{"formula": "InO₅V₂", "sg": "C2/c, monoclinic", "case": "temperature: 300, grain: 50, mass of: In, mass: 51.0", "xc": "Boltzmann equation in r2SCAN, with In's mass set to 51", "remark": "without scattering by electrons or spins", "average lattice thermal conductivity at 300 K (BTE, r2SCAN) with the atomic mass of one element changed [W/(m K)]": 8.51, "phonon thermal conductivity κph in the highest-κ direction at 300 K, from the Boltzmann equation with r2SCAN and a modified mass for one element [W/(m K)]": 9.23, "r2SCAN BTE phonon thermal conductivity κph in the direction of poorest heat conduction at 300 K, with one element assigned a different mass [W/(m K)]": 7.39, "ratio of maximum to minimum directional lattice thermal conductivity at 300 K from the Boltzmann transport equation with r2SCAN and an altered atomic mass for one element": 1.25, "orientationally averaged lattice thermal conductivity κl at 300 K with monoisotopic elements and mass substitution on one species (Peierls–Boltzmann equation, r2SCAN) [W/(m K)]": 8.51, "κph,a (300 K, r2SCAN BTE, modified mass for one atomic species) [W/(m K)]": 7.39}
{"formula": "CuIn₃P₂Se₂", "sg": "P-4m2, tetragonal", "case": "temperature: 300, mass of: Cu, mass: 107.9", "xc": "Boltzmann equation in r2SCAN+rVV10, with Cu's mass set to 107.9", "average lattice thermal conductivity at 300 K (BTE, r2SCAN) with the atomic mass of one element changed [W/(m K)]": 7.39, "phonon thermal conductivity κph in the highest-κ direction at 300 K, from the Boltzmann equation with r2SCAN and a modified mass for one element [W/(m K)]": 8.64, "r2SCAN BTE phonon thermal conductivity κph in the direction of poorest heat conduction at 300 K, with one element assigned a different mass [W/(m K)]": 4.89, "ratio of maximum to minimum directional lattice thermal conductivity at 300 K from the Boltzmann transport equation with r2SCAN and an altered atomic mass for one element": 1.77, "orientationally averaged lattice thermal conductivity κl at 300 K with monoisotopic elements and mass substitution on one species (Peierls–Boltzmann equation, r2SCAN) [W/(m K)]": 7.44, "r²SCAN BTE mode-averaged phonon linewidth normalized by frequency at 300 K with mass substitution on one element [%]": 1.91}